Simulation summary

Q: What does HSE06 on r²SCAN geometries give for an O atom (bonded to 1 In, 1 Ga and 1 Zn; 3.40 Å from the defect) at interstitial H (charge +1; as a hydroxyl; nearest metals Zn at 2.3 Å, Zn at 2.4 Å, In at 2.5 Å, Ga at 2.7 Å and Ga at 3.4 Å) in amorphous InGaZnO4 of low density (5.53 g/cm³) (remark: such values missed their lab check; a learned potential made the glass)?
A: The ¹⁷O quadrupolar coupling constant C_Q is 6.02 MHz.